1. tetragonal Al8Cu4Lu in #139: r2SCAN, with independent particles film k at 248 nm 2.75, film refractive index at 248 nm 1.15